compound  space group  system  functional  remark  result
Al/F co-substituted rutile TiO2 (1 Ti-site Al and 1 O-site F per 8 f.u.)  -  fully strained (110) epilayer on RuO2, lowest-energy configuration sampled, SG Cm  r2SCAN+rVV10  not checked against measurements  elastic strain energy relative to the stress-free state 94.1 meV per formula unit; mean in-plane stress (positive for tension) 6.2 GPa; in-plane epitaxial strain applied through basal lattice constant a (positive for tension) -2.29 %; εin-plane imposed through lattice constant c (tensile strain positive) 5.54 %
the gas-phase ion-pair formation e⁻ + PtH → Pt⁺ + H⁻ + e⁻  -  -  PBE0-D3(BJ)//ωB97X-D3(BJ)  not checked against measurements  thermochemical threshold at 0 K 11.79 eV
bare anatase TiO2(101)  -  O atom (in C5HF6O2; bonded to C, and to Ti of the surface; one of 2 alike) of reacted hexafluoroacetylacetone (enol) (split into C5HF6O2 (on Ti) and H (on O)), coverage 0.86 per nm²  r2SCAN+rVV10  other products may be lower  bond distance R(O–C) 1.26 Å; adsorbate–surface O–Ti bond length 2.06 Å; vertical distance above the highest heavy atom of the adsorbate-free surface 1.2 Å
hydrogen interstitial close to the amorphous Al2O3/amorphous In3GaZn2O8 interface  -  within amorphous Al2O3, 0.2 Å off interface 2, attached to 1 O in charge state q = +1, to 1 Ga in charge state q = -1  hybrid DFT (HSE06)  one site in one model  integrated spin density in charge state +1 0.00 Bohr magnetons; length of the shortest bond formed by the H atom, with O, charge state +1 0.966 Å; intrinsic atomic orbital (IAO) partial charge of H in charge state +1 0.39 e
alpha-quartz SiO2  P3221  C on O's site next to C on O's site, charge -1, C1 symmetry, local vibrational mode: the highest of 2, shared by the defect's C and C, in a phonon gap  PBEsol at r2SCAN's lattice  its lab check passed, but had no case like this  vibrational frequency in the harmonic approximation 1005 cm^-1
gaseous NF2Cl  -  name: chlorodifluoroamine  PBE0-D3(BJ)//ωB97X-D3(BJ)  not checked against measurements  first adiabatic ionization energy 10.98 eV; EA (adiabatic, anion made up of loosely associated fragments) 2.33 eV; vertical detachment energy (VDE) of the anion as a loosely bound fragment complex 3.65 eV
gas-phase ion-pair formation e⁻ + Ti(NEt2)2 → Ti(NEt2)⁻ + NEt2⁺ (rearranged) + e⁻  -  -  ωB97M-V//ωB97X-D3(BJ)  not checked against measurements  thermochemical threshold at 0 K 7.82 eV
hydroxylated monoclinic ZrO2 (-111) surface with a bridging OH density of 4.5 nm⁻²  -  butylphosphonic acid adsorbed, in-plane cell area 1.33 nm²  transition-state theory on optB88-vdW//r2SCAN+rVV10  not checked against measurements; includes a rearrangement of the surface  Arrhenius desorption activation energy of the intact molecule at 250 °C 2.42 eV; log10 of the rate constant for non-dissociative desorption in s⁻¹ at 150 °C -8.4; log10 of the rate constant for non-dissociative desorption in s⁻¹ at 250 °C -2.9; log10 of the rate constant for non-dissociative desorption in s⁻¹ at 350 °C 0.9; log10 of the rate constant for non-dissociative desorption in s⁻¹ at 450 °C 3.5